First-principles data

ZrSnPtS6 [P3m1] / HSE06+D3(BJ) / frequency of the lowest Γ-point optical mode (negative values denote imaginary frequencies) 31.20 cm^-1
rhombohedral Pb3MgSe2Te2 [R3m], +2% biaxial (10-10) strain at constant perpendicular cell length / r²SCAN / frequency of the lowest Γ-point optical mode (negative values denote imaginary frequencies) 29.12 cm^-1
rhombohedral zirconium ditelluride [R-3m], uniaxial strain ε = +1.2% along [11-20] / r²SCAN+D3(BJ) / frequency of the lowest Γ-point optical mode (negative values denote imaginary frequencies) 102.1 cm^-1
L12-ordered CrPt3 / r²SCAN / frequency of the lowest Γ-point optical mode (negative values denote imaginary frequencies) 119.2 cm^-1
orthorhombic MgZn2S3 [Cmc2_1] / GGA-PBEsol / frequency of the lowest Γ-point optical mode (negative values denote imaginary frequencies) 62.28 cm^-1 / average lattice thermal conductivity at 300 K 13.83 W/m-K / isotopically pure lattice thermal conductivity κ_pure at 300 K, averaged over x, y and z 14.39 W/m-K
Ag2TeF6 [P-31m] / r²SCAN (remark: doubtful: it relaxed to a cell whose proportions differ from the given one's by over 8%) / frequency of the lowest Γ-point optical mode (negative values denote imaginary frequencies) -135.4 cm^-1
cubic Mn2CoSn [F-43m], uniaxial strain ε = -1.2% along [111] / GGA-PBEsol (remark: doubtful) / frequency of the lowest Γ-point optical mode (negative values denote imaginary frequencies) 190.7 cm^-1
hexagonal KScO2 [P6_3/mmc] / r²SCAN / frequency of the lowest Γ-point optical mode (negative values denote imaginary frequencies) 76.83 cm^-1 / average electronic part of the relative permittivity 3.611 / n_avg (long-wavelength limit, mean over directions) 1.900
monoclinic TaSnPtS6 [Cm] / rVV10 / frequency of the lowest Γ-point optical mode (negative values denote imaginary frequencies) 26.73 cm^-1
triclinic GaB4As3PSb [P1] / GGA-PBEsol / frequency of the lowest Γ-point optical mode (negative values denote imaginary frequencies) 142.8 cm^-1 / average electronic part of the relative permittivity 11.49 / n_avg (long-wavelength limit, mean over directions) 3.390
monoclinic Na2SnMg2Te4 [C2/m] / r²SCAN / frequency of the lowest Γ-point optical mode (negative values denote imaginary frequencies) -47.61 cm^-1
trigonal TaNb2W3C3 [P3m1] / GGA-PBEsol / frequency of the lowest Γ-point optical mode (negative values denote imaginary frequencies) 59.60 cm^-1 / basal-plane ρ_e-ph at 300 K 14.69 μΩ-cm / 300 K lattice-scattering resistivity along c 18.22 μΩ-cm / electron-phonon interaction constant lambda 0.361 / electron mean free path (EMFP) at 300 K 8.099 nm
rhombohedral TiTa2Nb3C3 [R3] / GGA-PBEsol / frequency of the lowest Γ-point optical mode (negative values denote imaginary frequencies) 140.8 cm^-1
monoclinic Li2CaThTe4 [P2/m] / HSE / frequency of the lowest Γ-point optical mode (negative values denote imaginary frequencies) 47.17 cm^-1
Ba2Cu [I4/mmm] / HISS / frequency of the lowest Γ-point optical mode (negative values denote imaginary frequencies) 47.79 cm^-1
trigonal BeZnTe2 [P3m1] / optPBE-vdW / frequency of the lowest Γ-point optical mode (negative values denote imaginary frequencies) 50.75 cm^-1
rhombohedral SrCu4P2 [R-3m] / PET-OMat-S (machine-learned potential) / frequency of the lowest Γ-point optical mode (negative values denote imaginary frequencies) 78.50 cm^-1
orthorhombic AuS2Cl [C222_1], with the lattice vectors of AuS2Br / HSE06+D3 / frequency of the lowest Γ-point optical mode (negative values denote imaginary frequencies) 39.92 cm^-1
cubic Mg2TiSe4 [Fd-3m], pressurized to 1.5 GPa / r²SCAN / frequency of the lowest Γ-point optical mode (negative values denote imaginary frequencies) 69.40 cm^-1
rhombohedral potassium niobate, (10-10) in-plane biaxial strain of -0.5% / r²SCAN / frequency of the lowest Γ-point optical mode (negative values denote imaginary frequencies) 187.4 cm^-1
orthorhombic ordered Sn0.5Ge0.5O2 [Pmmm], uniaxial strain ε = +1.5% along [100] / rigid-ion Morse (force field) / frequency of the lowest Γ-point optical mode (negative values denote imaginary frequencies) 92.69 cm^-1
monoclinic nickel tungstate [P2/c], (010) in-plane biaxial strain of -0.75% / HSE (remark: not the ground state) / frequency of the lowest Γ-point optical mode (negative values denote imaginary frequencies) 97.22 cm^-1
HfSn2Se6 [C2/m], on the lattice of TiSn2Se6 / rVV10 / frequency of the lowest Γ-point optical mode (negative values denote imaginary frequencies) 26.54 cm^-1
monoclinic Sn5Si7 [Cm], pressurized to 1.5 GPa / GGA-PBEsol / frequency of the lowest Γ-point optical mode (negative values denote imaginary frequencies) -30.01 cm^-1
Ga3Al2As4Sb [Imm2] / PET-OMat-S (machine-learned potential) / frequency of the lowest Γ-point optical mode (negative values denote imaginary frequencies) 52.51 cm^-1
ZrAuCu4 [F-43m] / EAM (force field) / frequency of the lowest Γ-point optical mode (negative values denote imaginary frequencies) 77.12 cm^-1
orthorhombic Sr2CdPSb [Cmc2_1] / GGA-PBEsol / frequency of the lowest Γ-point optical mode (negative values denote imaginary frequencies) 48.63 cm^-1
Y2NiAg [Amm2], on the lattice of Y2PtAg / PET-OMat-S (machine-learned potential) / frequency of the lowest Γ-point optical mode (negative values denote imaginary frequencies) 83.22 cm^-1
Ga4NP2Sb [P-4m2] / r²SCAN / frequency of the lowest Γ-point optical mode (negative values denote imaginary frequencies) 57.60 cm^-1
cubic calcium hexafluoroplumbate [Fm-3m], pressurized to 2 GPa / BLYP / frequency of the lowest Γ-point optical mode (negative values denote imaginary frequencies) -54.15 cm^-1 / average electronic part of the relative permittivity 2.089 / n_avg (long-wavelength limit, mean over directions) 1.446 / optical anisotropy Δn (n_e − n_o) 0.000
Zr2SiGeO8 [I-4m2], +2% biaxial strain in the (110) plane / r²SCAN / frequency of the lowest Γ-point optical mode (negative values denote imaginary frequencies) 134.5 cm^-1 / average electronic part of the relative permittivity 4.053 / n_avg (long-wavelength limit, mean over directions) 2.013
monoclinic K2AuCuSe2 [C2/m] / DFT-LDA / frequency of the lowest Γ-point optical mode (negative values denote imaginary frequencies) 22.80 cm^-1